Simulation summary

compound; case; method; remark; elastic constant C44 [GPa]; elastic constant C55 [GPa]; elastic constant C66 [GPa]
In-substituted polar orthorhombic HfO₂ with In on 6.25% of cation sites and 1.56% of the O sites vacant to compensate it; biaxially strained (-2%) (111) film, one Hf₃₀In₂O₆₃ special quasi-random supercell, monodomain state, direction 1 the long axis and direction 3 the polar axis, with P measured from fluorite; GGA-PBEsol; not checked against measurements; 86; 89; 123
polar orthorhombic (Pca21) Hf0.5Zr0.5O2 with S on 6.25% of the anion sites; stress-free, one quasi-random Hf16Zr16O60S4 cell, single domain, axis 1 the long one and 3 along the polarization as counted from fluorite; DFT-LDA; not checked against measurements; 48; 89; 131
Ti-doped polar orthorhombic ZrO₂ (Pca2₁) with Ti on 12.5% of cation sites; biaxially strained (0%) (001) film, one Zr₂₈Ti₄O₆₄ special quasi-random supercell, monodomain state, direction 1 the long axis and direction 3 the polar axis, with P measured from fluorite; DFT-LDA; not checked against measurements; 81; 83; 125
polar orthorhombic (Pca21) Hf0.5Zr0.5O2 with Y on 6.25% of the cation sites and Ta on 6.25% of the cation sites; stress-free, one quasi-random Hf14Zr14Y2Ta2O64 cell, single domain, axis 1 the long one and 3 along the polarization as counted from fluorite; GGA-PBEsol; not checked against measurements; 84; 85; 123
Si-doped polar orthorhombic HfO₂ (Pca2₁) with Si on 6.25% of cation sites; biaxially strained (+1%) (111) film, one Hf₃₀Si₂O₆₄ special quasi-random supercell, monodomain state, direction 1 the long axis and direction 3 the polar axis, with P measured from fluorite; GGA-PBEsol; not checked against measurements; 79; 31; 86
Ba-substituted polar orthorhombic ZrO₂ with Ba on 3.12% of cation sites and 1.56% of the O sites vacant to compensate it; biaxially strained (+2%) (001) film, one Zr₃₁BaO₆₃ special quasi-random supercell, monodomain state, direction 1 the long axis and direction 3 the polar axis, with P measured from fluorite; r2SCAN+rVV10; not checked against measurements; 78; 63; 90
Sr-substituted polar orthorhombic Hf₀.₅Zr₀.₅O₂ with Sr on 6.25% of cation sites and 3.12% of the O sites vacant to compensate it; cell and ions relaxed to zero stress, single Hf₁₅Zr₁₅Sr₂O₆₂ SQS cell, single-domain state, 1 along the long axis, 3 along P measured from the fluorite phase; GGA-PBEsol; not checked against measurements; 81; 72; 99
Pca2_1 Hf₀.₅Zr₀.₅O₂:(La,Ce) with 6.25% La and 3.12% Ce on the cation sublattice and 1.56% charge-compensating V_O on the O sublattice; cell and ions relaxed to zero stress, single Zr₁₅Hf₁₄La₂CeO₆₃ SQS cell, single-domain state, 1 along the long axis, 3 along P measured from the fluorite phase; DFT-LDA; not checked against measurements; 83; 79; 112
polar orthorhombic (Pca21) Hf0.5Zr0.5O2 with Y on 12.5% of the cation sites and Ta on 12.5% of the cation sites; stress-free, one quasi-random Hf12Zr12Y4Ta4O64 cell, single domain, axis 1 the long one and 3 along the polarization as counted from fluorite; r2SCAN meta-GGA; not checked against measurements; 86; 78; 119
polar orthorhombic (Pca21) HfO2 with Ta on 12.5% of the cation sites and compensating vacancies on 3.12% of the cation sites; stress-free, one quasi-random Hf27Ta4O64 cell, single domain, axis 1 the long one and 3 along the polarization as counted from fluorite; HSE06 hybrid DFT; not checked against measurements; 91; 84; 127
Pca2_1 HfO₂:(Al,Ti) with 12.5% Al and 6.25% Ti on the cation sublattice and 3.12% charge-compensating V_O on the O sublattice; cell and ions relaxed to zero stress, single Hf₂₆Al₄Ti₂O₆₂ SQS cell, single-domain state, 1 along the long axis, 3 along P measured from the fluorite phase; HSE06 hybrid DFT; "not checked against measurements; the polar phase is strongly distorted"; 70; 18; 75
Pca2_1 HfO₂:(Al,Si) with 6.25% Al and 3.12% Si on the cation sublattice and 1.56% charge-compensating V_O on the O sublattice; cell and ions relaxed to zero stress, single Hf₂₉Al₂SiO₆₃ SQS cell, single-domain state, 1 along the long axis, 3 along P measured from the fluorite phase; r2SCAN+rVV10; not checked against measurements; 77; 21; 94
Ce-doped polar orthorhombic HfO₂ (Pca2₁) with Ce on 6.25% of cation sites; biaxially strained (+2%) (001) film, one Hf₃₀Ce₂O₆₄ special quasi-random supercell, monodomain state, direction 1 the long axis and direction 3 the polar axis, with P measured from fluorite; DFT-LDA; not checked against measurements; 89; 81; 116
Pca2_1 HfO₂:(Al,Si) with 12.5% Al and 6.25% Si on the cation sublattice and 3.12% charge-compensating V_O on the O sublattice; cell and ions relaxed to zero stress, single Hf₂₆Al₄Si₂O₆₂ SQS cell, single-domain state, 1 along the long axis, 3 along P measured from the fluorite phase; r2SCAN+rVV10; not checked against measurements; 71; 48; 90
Ga-substituted polar orthorhombic ZrO₂ with Ga on 6.25% of cation sites and 1.56% of the O sites vacant to compensate it; biaxially strained (0%) (001) film, one Zr₃₀Ga₂O₆₃ special quasi-random supercell, monodomain state, direction 1 the long axis and direction 3 the polar axis, with P measured from fluorite; DFT-LDA; not checked against measurements; 68; 64; 103
Pca2_1 ZrO₂:(La,Ce) with 6.25% La and 3.12% Ce on the cation sublattice and 1.56% charge-compensating V_O on the O sublattice; cell and ions relaxed to zero stress, single Zr₂₉La₂CeO₆₃ SQS cell, single-domain state, 1 along the long axis, 3 along P measured from the fluorite phase; r2SCAN+rVV10; not checked against measurements; 79; 72; 104
polar orthorhombic HfO₂ (space group Pca2₁); (011) film, equibiaxial strain +1%, single domain, long axis labelled 1, polarization axis labelled 3 with its sense taken from the fluorite parent; r2SCAN meta-GGA; not checked against measurements; 96; 84; 130
polar orthorhombic (Pca21) HfO2 with La on 6.25% of the cation sites, Gd on 6.25% of the cation sites and compensating vacancies on 3.12% of the O sites; stress-free, one quasi-random Hf28La2Gd2O62 cell, single domain, axis 1 the long one and 3 along the polarization as counted from fluorite; r2SCAN+rVV10; not checked against measurements; 67; 69; 90
polar orthorhombic (Pca21) HfO2 with Gd on 6.25% of the cation sites and compensating vacancies on 1.56% of the O sites; (001) film at -2% biaxial strain, one quasi-random Hf30Gd2O63 cell, single domain, axis 1 the long one and 3 along the polarization as counted from fluorite; r2SCAN+rVV10; not checked against measurements; 95; 96; 140
charge-compensated V-doped polar orthorhombic HfO₂ (Pca2_1) with V on 12.5% and vacancies on 3.12% of the cation sites; cell and ions relaxed to zero stress, single Hf₂₇V₄O₆₄ SQS cell, single-domain state, 1 along the long axis, 3 along P measured from the fluorite phase; HSE06 hybrid DFT; not checked against measurements; 74; 41; 77
La-substituted polar orthorhombic ZrO₂ with La on 6.25% of cation sites and 1.56% of the O sites vacant to compensate it; biaxially strained (-2%) (111) film, one Zr₃₀La₂O₆₃ special quasi-random supercell, monodomain state, direction 1 the long axis and direction 3 the polar axis, with P measured from fluorite; DFT-LDA; not checked against measurements; 76; 74; 107
Sb-substituted polar orthorhombic HfO₂ with Sb on 18.8% of cation sites and 4.69% of the O sites vacant to compensate it; cell and ions relaxed to zero stress, single Hf₂₆Sb₆O₆₁ SQS cell, single-domain state, 1 along the long axis, 3 along P measured from the fluorite phase; r2SCAN+rVV10; not checked against measurements; 82; 52; 100
polar orthorhombic (Pca21) Hf0.5Zr0.5O2 with La on 12.5% of the cation sites and compensating vacancies on 3.12% of the O sites; stress-free, one quasi-random Hf14Zr14La4O62 cell, single domain, axis 1 the long one and 3 along the polarization as counted from fluorite; DFT-LDA; not checked against measurements; 74; 63; 80
Ti-doped polar orthorhombic ZrO₂ (Pca2₁) with Ti on 6.25% of cation sites; biaxially strained (-2%) (001) film, one Zr₃₀Ti₂O₆₄ special quasi-random supercell, monodomain state, direction 1 the long axis and direction 3 the polar axis, with P measured from fluorite; r2SCAN meta-GGA; not checked against measurements; 87; 91; 138
polar Pca2₁ Hf₀.₅Zr₀.₅O₂ with cation-site fractions of 12.5% La and 12.5% Nb; cell and ions relaxed to zero stress, single Hf₁₂Zr₁₂La₄Nb₄O₆₄ SQS cell, single-domain state, 1 along the long axis, 3 along P measured from the fluorite phase; r2SCAN+rVV10; "not checked against measurements; linear only in small strains"; 76; 63; 102
Si-doped polar orthorhombic ZrO₂ (Pca2₁) with Si on 6.25% of cation sites; biaxially strained (-1%) (111) film, one Zr₃₀Si₂O₆₄ special quasi-random supercell, monodomain state, direction 1 the long axis and direction 3 the polar axis, with P measured from fluorite; DFT-LDA; not checked against measurements; 78; 58; 105
Ce-doped polar orthorhombic ZrO₂ (Pca2₁) with Ce on 18.8% of cation sites; cell and ions relaxed to zero stress, single Zr₂₆Ce₆O₆₄ SQS cell, single-domain state, 1 along the long axis, 3 along P measured from the fluorite phase; r2SCAN meta-GGA; not checked against measurements; 75; 65; 95
Hf₀.₅Zr₀.₅O₂:Sn (polar orthorhombic, Pca2_1) with Sn on 6.25% of cation sites and 3.12% of O sites vacant, the vacancies uncompensated; cell and ions relaxed to zero stress, single Hf₁₅Zr₁₅Sn₂O₆₂ SQS cell, single-domain state, 1 along the long axis, 3 along P measured from the fluorite phase; GGA-PBEsol; not checked against measurements; 78; 80; 104
polar orthorhombic Hf₀.₅Zr₀.₅O₂ (space group Pca2₁); biaxially strained (+1%) (001) film, one Hf₁₆Zr₁₆O₆₄ special quasi-random supercell, monodomain state, direction 1 the long axis and direction 3 the polar axis, with P measured from fluorite; r2SCAN+rVV10; not checked against measurements; 91; 87; 124
polar orthorhombic (Pca21) ZrO2 with Ge on 3.12% of the cation sites and Ti on 3.12% of the cation sites; stress-free, one quasi-random Zr30GeTiO64 cell, single domain, axis 1 the long one and 3 along the polarization as counted from fluorite; r2SCAN meta-GGA; not checked against measurements; 78; 63; 102
polar orthorhombic (Pca21) ZrO2 with Ce on 6.25% of the cation sites; (001) film at +2% biaxial strain, one quasi-random Zr30Ce2O64 cell, single domain, axis 1 the long one and 3 along the polarization as counted from fluorite; DFT-LDA; not checked against measurements; 81; 75; 104
polar orthorhombic (Pca21) ZrO2 with Al on 6.25% of the cation sites and compensating vacancies on 1.56% of the O sites; (001) film at 0% biaxial strain, one quasi-random Zr30Al2O63 cell, single domain, axis 1 the long one and 3 along the polarization as counted from fluorite; GGA-PBEsol; not checked against measurements; 60; 45; 87